DFT results

Q: What does SevenNet-l3i5 (machine-learned potential) give for FeCo3Pd4Ni6 [No. 6] (remark: without LO-TO splitting)?
A: The highest Γ-point phonon frequency is 317 cm⁻¹.

Q: What does DFT (PBEsol) give for Ca2Cu2CoO2S2 [No. 139] (constrained to the Sr2Cu2CoO2S2 lattice)?
A: The total magnetic moment per atom is 0.20 μ_B/atom.

Task: estimate the rVV10 result for ordered LaAl0.75Ga0.25 [No. 12] (remark: doubtful: it includes the strain energy of another functional's geometry).
Answer: E_f -0.42 eV atom⁻¹

Q: What does vdW-DF2 give for BaPbIrGe2 [No. 107]?
A: The density of electronic states g(E) within roughly 0.2 eV on either side of the Fermi level is 0.471 states/eV per atom.

Q: What does DFT (PBEsol) give for Fe8Al [No. 139]?
A: The theoretical electronic band gap is 0.00 eV.

Task: estimate the DFT (PBEsol) result for Zn3S2Se [No. 160].
Answer: average volume per atom 20.2 Å³ per atom

Task: estimate the DFT (r2SCAN) result for MnFe2PtPd2 [No. 99].
Answer: average volume per atom 14.2 Å³ per atom

Q: What does hybrid DFT (HSE06) give for Mo2Ta2S3Te5 [P3m1] (remark: doubtful: it includes the strain energy of another functional's geometry)?
A: The E_f is -0.55 eV atom⁻¹.

Q: What does DFT (PBEsol) give for Au2HgSiSTe3 [No. 8]?
A: The density is 7.826 g/cc, the average nearest-neighbour interatomic distance is 2.451 Å, the unit cell dimension a is 8.902 Å, the lattice parameter b is 8.642 Å, the lattice constant c is 7.177 Å and the β angle of the conventional unit cell is 127.1 °.

Task: estimate the vdW-DF3-opt1 result for Ti4CuAl [P4/mmm].
Answer: density of electronic states g(E) within roughly 0.2 eV on either side of the Fermi level 0.906 states/eV per atom

Q: What does SevenNet-0 (machine-learned potential) give for In4Ta2O11 [No. 2] (remark: without LO-TO splitting)?
A: The highest Γ-point phonon frequency is 843 cm⁻¹.

Q: What does DFT (PBEsol) give for HgGaF5 [Immm]?
A: The orientationally averaged effective hole mass (harmonic average) is 1.655 m0.

Q: What does PBEsol+D3(BJ) give for Cu2GaAlSe4 [Aem2] (+1.2% biaxial strain in the (001) plane)?
A: The theoretical electronic band gap is 0.00 eV.
Experimentally, unstrained CuAl0.5Ga0.5Se2 (alloy) has a band gap of 2.21 eV (single crystal, 10 K, from A exciton series, wavelength-modulated reflectivity).

Task: estimate the hybrid DFT (HSE06) result for Au2CuSn [No. 160].
Answer: density of electronic states g(E) within roughly 0.2 eV on either side of the Fermi level 0.268 states/eV per atom and avg. Fermi velocity vF 12.10 10⁵ m/s

Q: What does SevenNet-l3i5 (machine-learned potential) give for TaCoCu4 [No. 216]?
A: The lowest ω_opt(Γ) (< 0 if imaginary) is 65.51 cm⁻¹.

Q: What does hybrid DFT (HSE06) give for Cd3Y4Fe2 [No. 10] (remark: doubtful: it relaxed to a cell whose proportions differ from the given one's by over 8%)?
A: The E_f is -0.18 eV atom⁻¹.

Q: What does r2SCAN+rVV10 give for MoCr4Mg [No. 216]?
A: The theoretical electronic band gap is 0.00 eV.

Q: What does PET-MAD-S 1.6 (machine-learned potential) give for Ga2Al4N3P3 [No. 156]?
A: The G_VRH is 65.90 GPa, the aggregate Young's modulus Y (VRH) is 167.5 GPa, the C11 is 203.1 GPa, the C12 is 63.67 GPa, the C13 is 82.48 GPa and the C33 is 242.5 GPa.

Task: estimate the r2SCAN+rVV10 result for CoNi2Ge [P4/mmm].
Answer: theoretical electronic band gap 0.00 eV

Task: estimate the hybrid DFT (HSE06) result for Hf4RuN4 [No. 87].
Answer: theoretical electronic band gap 0.00 eV

Task: estimate the PET-OMat-S (machine-learned potential) result for AgAu2CuIn2 [No. 156] (remark: without LO-TO splitting).
Answer: highest Γ-point phonon frequency 156 cm⁻¹

Task: estimate the DFT (r2SCAN) result for Pb2H3Br [No. 164].
Answer: energy at which optical absorption first reaches 10 per micrometre 2.132 eV, reflectance at 589 nm 38.68 %, refractive index at 589 nm 4.260, k at 589 nm 0.346, refractive index at 193 nm 1.131 and k at 193 nm 2.051

Q: What does hybrid DFT (HSE06) give for Ti3Pd5 [P4/mmm] (-2.4% uniaxial strain along [100])?
A: The average volume per atom is 15.3 Å³ per atom.

Q: What does PET-OMAD-S (machine-learned potential) give for Hg3STe2 [No. 44] (constrained to the Cd3STe2 lattice)?
A: The bulk elastic modulus is 48 GPa.